Computed values

compound & case & functional & remark & desorption energy of the etching product [eV] \\
\hline
ZnF2(110) & reaction Zn(Me2amd)* + F* → Zn vacancy + ZnF(Me2amd)(g) (Me2amd = N,N'-dimethylacetamidinate) at a top Zn atom (originally bonded to 5 F), 1.65 nm² cell & r2SCAN+rVV10 & not checked against measurements & 4.16 \\